{"compound": "Al3YN4", "space_group": "Cm", "system": "substitutional B on the N site (B_N), chemically ordered alloy, host site 2a with 2 Al/2 Y coordination, d_avg = 1.99 Å", "method": "DFT-r2SCAN", "no. of unpaired e⁻ (charge +5)": 1, "no. of unpaired e⁻ (charge +4)": 0.0, "no. of unpaired e⁻ (charge +2)": 0.0, "no. of unpaired e⁻ (charge +1)": 1, "no. of unpaired e⁻ (charge 0)": 0.0, "no. of unpaired e⁻ (charge -1)": 1}
{"compound": "4H-carborundum", "space_group": "P63mc", "system": "substitutional Cd on the C site (Cd_C), at the 2b Wyckoff position with 4 Si nearest neighbours, average distance 1.88 Å", "method": "DFT-r2SCAN", "remark": "the spin is unsure", "no. of unpaired e⁻ (charge +4)": 0.0, "no. of unpaired e⁻ (charge +3)": 1, "no. of unpaired e⁻ (charge -1)": 1, "m_loc(Cd), q = +3, PAW-sphere projection [Bohr magnetons]": 0.13, "m_loc(Cd), q = -1, PAW-sphere projection [Bohr magnetons]": 0.16}
{"compound": "h-boron nitride", "space_group": "P63/mmc", "system": "substitutional Ge on the B site (Ge_B)", "method": "r2SCAN+rVV10", "no. of unpaired e⁻ (charge +1)": 0.0, "no. of unpaired e⁻ (charge 0)": 1, "no. of unpaired e⁻ (charge -1)": 0.0, "m_loc(Ge), q = 0, PAW-sphere projection [Bohr magnetons]": 0.34}
{"compound": "tetragonal perovskite lead(II) titanate", "system": "substitutional Cr on the Pb site (Cr_Pb)", "method": "DFT-r2SCAN", "no. of unpaired e⁻ (charge +3)": 1, "no. of unpaired e⁻ (charge +1)": 3, "no. of unpaired e⁻ (charge 0)": 4, "m_loc(Cr), q = +3, PAW-sphere projection [Bohr magnetons]": 1.06, "m_loc(Cr), q = +1, PAW-sphere projection [Bohr magnetons]": 2.65, "m_loc(Cr), q = 0, PAW-sphere projection [Bohr magnetons]": 3.17}
{"compound": "ordered In0.125Al0.875N", "space_group": "Cm", "system": "Si interstitial (Si_i), chemically ordered alloy", "method": "DFT-r2SCAN", "remark": "the spin is unsure; a lower state may be missing", "no. of unpaired e⁻ (charge +2)": 0.0, "no. of unpaired e⁻ (charge -1)": 1, "no. of unpaired e⁻ (charge -2)": 0.0, "m_loc(Si), q = -1, PAW-sphere projection [Bohr magnetons]": 0.18}
{"compound": "α-trisilicon tetranitride", "space_group": "P31c", "system": "substitutional Cr on the Si site (Cr_Si), substitutional on Wyckoff letter c (multiplicity 6), nitrogen coordination number 4, mean neighbour distance 1.74 Å", "method": "DFT-r2SCAN", "no. of unpaired e⁻ (charge +2)": 0.0, "no. of unpaired e⁻ (charge +1)": 1, "no. of unpaired e⁻ (charge 0)": 2, "no. of unpaired e⁻ (charge -1)": 3, "m_loc(Cr), q = +1, PAW-sphere projection [Bohr magnetons]": 1.07, "m_loc(Cr), q = 0, PAW-sphere projection [Bohr magnetons]": 1.82}
{"compound": "ordered GeSe0.75S0.25", "space_group": "P-1", "system": "substitutional B on the S site (B_S), chemically ordered alloy", "method": "r2SCAN+rVV10", "no. of unpaired e⁻ (charge +1)": 0.0, "no. of unpaired e⁻ (charge -1)": 0.0, "no. of unpaired e⁻ (charge -2)": 1, "no. of unpaired e⁻ (charge -3)": 0.0, "m_loc(B), q = -2, PAW-sphere projection [Bohr magnetons]": 0.12}
{"compound": "tungstenite (tungsten(IV) sulfide)", "space_group": "P63/mmc", "system": "substitutional La on the W site (La_W)", "method": "r2SCAN+rVV10", "remark": "the spin is unsure", "no. of unpaired e⁻ (charge -2)": 1, "no. of unpaired e⁻ (charge -3)": 0.0, "m_loc(La), q = -2, PAW-sphere projection [Bohr magnetons]": 0.07}